First-principles data

1. cristobalite-like GeSe2 [I-42d], interstitial B: HSE (remark: a lower state may be missing; the host's gap may be too narrow; this method missed its lab check) E(-/3-) - E_VBM 2.10 eV, E_CBM - E(-/3-) 0.35 eV
2. hexagonal La2O3 [P-3m1], complex of a Hf-on-La substitution and a Hf-on-La substitution, in its lowest form at each charge: HSE (remark: its two charges lie on unlike sites or axes; not checked against measurements) E(2+/0) - E_VBM 4.61 eV
3. Al4Sb3As [P-43m], Pb on Al's site, an ordered alloy: r2SCAN+rVV10 with HSE06 band edges (remark: spin-orbit coupling matters here, and is left out; a charge may not be stable; this method missed its lab check) E(0/-) - E_VBM 1.33 eV, E_CBM - E(0/-) 0.09 eV
4. diamond cubic Si [Fd-3m], Bi on Si's site next to interstitial F, net spin 0 μB at charge +2 and 1 μB at charge +1: DD-r2SCAN (remark: one charge is never the lowest (negative U); the pair isn't bound at some charges) E(2+/+) - E_VBM 0.72 eV, E_CBM - E(2+/+) 0.43 eV
5. chlorine-for-selenium substitution paired with a neighbouring selenium vacancy within the same selenium sublayer of free-standing 1L 2H-MoSe2: r2SCAN+rVV10 (remark: such values missed their lab check) E(+/0) - E_VBM 0.49 eV, E_CBM - E(+/0) 1.08 eV, (+1/0) charge transition level relative to the vacuum level -5.09 eV, E(0/-) - E_VBM 1.47 eV, E_CBM - E(0/-) 0.10 eV, (0/-1) charge transition level relative to the vacuum level -4.11 eV
6. Al1 Ga3 P4 [P-43m], B at an interstitial site, an ordered alloy: DD-RSH-CAM (remark: a lower state may be missing; this method missed its lab check) E(3+/+) - E_VBM 0.33 eV, E_CBM - E(3+/+) 2.04 eV
7. O3 Pb1 Zr1 [Pbam], Cr-on-Zr substitution: HSE (remark: less sure for a partly filled d or f shell; a charge may not be stable; the host's gap is unsure; this method missed its lab check) E(2+/+) - E_VBM 0.28 eV, E_CBM - E(2+/+) 3.64 eV, E(+/0) - E_VBM 0.70 eV, E_CBM - E(+/0) 3.23 eV, E(0/-) - E_VBM 0.85 eV, E_CBM - E(0/-) 3.08 eV
8. Fe on Zr's site in free-standing monolayer 1T-ZrS2: r2SCAN+rVV10 + SOC (remark: such values missed their lab check) E(+/-) - E_VBM 0.32 eV, E_CBM - E(+/-) 1.18 eV, (+1/-1) charge transition level relative to the vacuum level -6.44 eV
9. α-As2Se3, Ni at an interstitial site: HSE (remark: a lower state may be missing; less sure for a partly filled d or f shell; a charge may not be stable; this method missed its lab check) E(0/2-) - E_VBM 1.96 eV, E_CBM - E(0/2-) 0.08 eV
10. Pb2ZrTiO6 [R3m], Rh on Pb's site, on the 3a site with 9 O neighbours at a mean 2.77 Å: r2SCAN with HSE06 band edges (remark: less sure for a partly filled d or f shell; a charge may not be stable; the host's gap is unsure) E(+/0) - E_VBM 1.50 eV, E_CBM - E(+/0) 2.38 eV, E(0/-) - E_VBM 1.73 eV, E_CBM - E(0/-) 2.15 eV
11. β-Ga2O3 [C2/m], Zn on Ga's site next to Zr on Ga's site, in its lowest form at each charge: DD-r2SCAN (remark: its two charges lie on unlike sites or axes; not checked against measurements) E(+/0) - E_VBM 1.30 eV, pressure coefficient of the (+1/0) charge transition level with respect to the valence band edge -1 meV/GPa, pressure coefficient of EC − ε(+1/0) 45 meV/GPa
12. P_O in free-standing monolayer BiOCl: r2SCAN+rVV10 + SOC (remark: one charge is never the lowest in HSE06 (negative U); such values missed their lab check) E(+/0) - E_VBM 2.70 eV, E_CBM - E(+/0) 0.15 eV, (+1/0) charge transition level relative to the vacuum level -5.04 eV, E(0/-) - E_VBM 1.08 eV, E_CBM - E(0/-) 1.77 eV, (0/-1) charge transition level relative to the vacuum level -6.66 eV
13. trigonal LiNbO3, Ag-on-Nb substitution: DD-RSH-CAM (remark: less sure for a partly filled d or f shell) E(4+/3+) - E_VBM 2.00 eV, E_CBM - E(4+/3+) 4.20 eV, E(3+/+) - E_VBM 2.24 eV, E_CBM - E(3+/+) 3.95 eV, E(+/2-) - E_VBM 2.40 eV, E_CBM - E(+/2-) 3.79 eV
14. α-Al2O3, complex of H at an interstitial site and a Zn-on-Al substitution, in its lowest form at each charge: DD-r2SCAN (remark: not checked against measurements) E(+/0) - E_VBM 1.53 eV, pressure coefficient of the (+1/0) charge transition level with respect to the valence band edge -10 meV/GPa, pressure coefficient of EC − ε(+1/0) 60 meV/GPa
15. wurtzite BeO [P6_3mc], Ca-on-Be substitution: r2SCAN with HSE06 band edges + a polaron self-interaction correction (remark: the carriers may be the host's own; the host's gap may be too narrow) E(+/0) - E_VBM 1.17 eV, E_CBM - E(+/0) 8.39 eV
16. O2 Zr1 [Pca2_1], Li-on-Zr substitution: r2SCAN with HSE06 band edges (remark: a charge may not be stable; the host's gap may be too narrow; the carriers probably lie mostly on the host's atoms) E(2+/+) - E_VBM 0.91 eV, E_CBM - E(2+/+) 4.59 eV, E(+/0) - E_VBM 1.07 eV